Computed values

r2SCAN+rVV10 gives monoclinic germanium arsenide a hole mass (along a) of 0.16 m_e, a hole mass (along b) of 0.53 m_e and a hole mass (normal to the ab plane) of 2.6 m_e.